According to r2SCAN, Cs2PoI6 (space group Fm-3m, #225) (biaxially strained by +4.5% in the (110) plane) (remark: without LO-TO splitting) has a top optical phonon of 137 cm-1.

At the r2SCAN level, MnRhCoGe (space group F-43m, #216) (remark: without LO-TO splitting) shows a top optical phonon of 260 cm-1.

At the PET-MAD-S 1.6 (machine-learned potential) level, Sr5Ga5Sn (space group P-6m2, #187) (remark: without LO-TO splitting) shows a top optical phonon of 197 cm-1.

At the LDA level, C2HgN2Te2 (space group C2/m, #12) (remark: without LO-TO splitting) shows a top optical phonon of 2072 cm-1.

At the r²SCAN+D3(BJ) level, La2Si2O7 (space group P21, #4) (remark: without LO-TO splitting) shows a top optical phonon of 959 cm-1.

At the rVV10 level, Mn2CoGe (space group P4/mmm) (remark: without LO-TO splitting) shows a top optical phonon of 305 cm-1.

According to rVV10, UAs (space group Pm-3m) (remark: without LO-TO splitting) has a top optical phonon of 136 cm-1.

According to MACE-MPA-0 (machine-learned potential), MnCu4S5 (space group I-4, #82) (remark: without LO-TO splitting) has a top optical phonon of 359 cm-1.

At the PBEsol level, InPS3 (space group Immm, #71) (remark: without LO-TO splitting) shows a top optical phonon of 623 cm-1.

According to r²SCAN+D3(BJ), C12H12S4 (space group P21/c, #14) (at 1 GPa) (remark: without LO-TO splitting) has a top optical phonon of 3123 cm-1.

At the PET-MAD-S 1.6 (machine-learned potential) level, CsPo (space group F-43m, #216) (remark: without LO-TO splitting) shows a top optical phonon of 50 cm-1.

At the PBEsol level, Ni4BSi (space group P4/mmm) (remark: without LO-TO splitting) shows a top optical phonon of 517 cm-1.

According to PET-OMat-S (machine-learned potential), SrCuTiH6 (space group F-43m, #216) (remark: without LO-TO splitting) has a top optical phonon of 1425 cm-1.

According to PBEsol, MgZn2O3 (space group I-4m2) (+2% biaxial strain in the (110) plane, other dimensions held) (remark: without LO-TO splitting) has a top optical phonon of 553 cm-1.

According to rVV10, C30H36Br2N2O4 (space group P-1, #2) (remark: doubtful: the cell isn't fully relaxed; without LO-TO splitting) has a top optical phonon of 3119 cm-1.

According to SevenNet-0 (machine-learned potential), TiTaCoSi2 (space group I-4m2, #119) (remark: without LO-TO splitting) has a top optical phonon of 588 cm-1.